DFT results

Within r²SCAN, InGa5PAs5 (P3m1) (remark: doubtful: it includes the strain energy of another functional's geometry) is found to have a formation energy per atom of -0.43 eV/atom.

Within PET-OMAD-S (machine-learned potential), orthorhombic AlBSb₂ (Amm2) (remark: doubtful: it includes the strain energy of another functional's geometry) is found to have a formation energy per atom of 0.64 eV/atom.

trigonal Ge₂SbAsTe₅ (P3m1) was studied in SevenNet-0 (machine-learned potential) (remark: doubtful: it includes the strain energy of another functional's geometry), where its formation energy per atom equals -0.11 eV/atom.

CdMg4SSe4 (Imm2) was studied in PET-MAD-S 1.6 (machine-learned potential), where its formation energy per atom equals -1.36 eV/atom.

Within SCAN, orthorhombic sodium lithium carbide NaLiC₂ (Imm2) (remark: doubtful: it includes the strain energy of another functional's geometry) is found to have a formation energy per atom of 0.03 eV/atom.

Within PET-OMat-S (machine-learned potential), rhombohedral manganese zinc selenide MnZn₄Se₅ (R3m) is found to have a formation energy per atom of -0.65 eV/atom.

hexagonal LaIr₃GeSi (P6₃/mmc) was studied in GGA-PBEsol, where its formation energy per atom equals -0.79 eV/atom.

HfZr3N4 (Cmmm) was studied in optB88-vdW (remark: doubtful: it includes the strain energy of another functional's geometry), where its formation energy per atom equals -2.08 eV/atom.

tetragonal lead zirconium titanium oxide Pb₂ZrTiO₆ (P4/mmm) was studied in MACE-MPA-0+D3(BJ) (machine-learned potential), where its formation energy per atom equals -2.53 eV/atom.

Within r²SCAN, tetragonal hafnium zirconium titanium selenide HfZr₂TiSe₈ (P4̄m2) is found to have a formation energy per atom of -1.16 eV/atom.

A nanosheet of V₂Se₂Te was studied in GGA-PBEsol, where its formation energy per atom equals -0.42 eV/atom.

rhombohedral SnSi₄Ge₅ (R3m) was studied in LDA, where its formation energy per atom equals 0.06 eV/atom.

Within WC, orthorhombic Fe-Co-Pd-Ni compound Fe₂Co₂PdNi₃ (Pmm2) is found to have a formation energy per atom of -0.04 eV/atom.

Within SevenNet-0 (machine-learned potential), monoclinic bismuth vanadium nitride Bi₃V₃N₈ (Pm) (remark: doubtful: it relaxed to a cell whose proportions differ from the given one's by over 8%) is found to have a formation energy per atom of -0.07 eV/atom.

monoclinic yttrium scandium gallium nitride YSc₄GaN₆ (Cm) was studied in AM05 (remark: doubtful: it includes the strain energy of another functional's geometry), where its formation energy per atom equals -1.80 eV/atom.

tetragonal TiSiO₄ (I4₁md) was studied in LDA, where its formation energy per atom equals -3.35 eV/atom.

tetragonal Fe-Pt-Ni compound FePt₂Ni (P4/mmm) was studied in GGA-PBE (remark: not the ground state), where its formation energy per atom equals -0.21 eV/atom.

Within PBE+D3(BJ), trigonal WTiS₃Se (P3m1) is found to have a formation energy per atom of -1.00 eV/atom.

Within GGA-PBE, Mo6AlSi (Pm-3) is found to have a formation energy per atom of -0.28 eV/atom.

SbVSe2Te2 (P2/m) was studied in r²SCAN (remark: doubtful: it includes the strain energy of another functional's geometry), where its formation energy per atom equals -0.36 eV/atom.

monoclinic InTaN₂O (C2/m) was studied in MACE-MPA-0 (machine-learned potential), where its formation energy per atom equals -0.95 eV/atom.

Within GGA-PBE, orthorhombic tin silicide SnSi₅ (Imm2) is found to have a formation energy per atom of 0.08 eV/atom.

Within PET-MAD-S 1.6 (machine-learned potential), a sheet of WSnS4 is found to have a formation energy per atom of -0.38 eV/atom.

tetragonal Hf₂ZrSiO₈ (I4̄m2) was studied in r²SCAN, where its formation energy per atom equals -3.48 eV/atom.

monoclinic lithium scandium bismuth oxide LiScBi₂O₇ (C2) was studied in LDA, where its formation energy per atom equals -1.77 eV/atom.

hexagonal thorium copper hydride ThCu₂H₂ (P6/mmm) was studied in r²SCAN, where its formation energy per atom equals -0.28 eV/atom.

In experiments on AuSn (P63/mmc), the formation enthalpy is -30.5 kJ/mol (hexagonal, 298 K). Within PBE+D3(BJ), delta-AuSn is found to have a formation energy per atom of -0.14 eV/atom.

Within GGA-PBE, monoclinic magnesium zinc oxide Mg₄ZnO₅ (C2/m) is found to have a formation energy per atom of -2.45 eV/atom.

Within SevenNet-0 (machine-learned potential), orthorhombic bismuth aluminum oxide Bi₃AlO₆ (Imm2) is found to have a formation energy per atom of -1.57 eV/atom.

Ti2MoPtSi4 (Pm) was studied in SCAN (remark: doubtful: it includes the strain energy of another functional's geometry), where its formation energy per atom equals -0.47 eV/atom.

monoclinic lead zirconium tin oxide Pb₂ZrSnO₆ (Cm) was studied in vdW-DF2, where its formation energy per atom equals -2.16 eV/atom.

Within GGA-PBE, ScLuO3 (P3m1) is found to have a formation energy per atom of -3.51 eV/atom.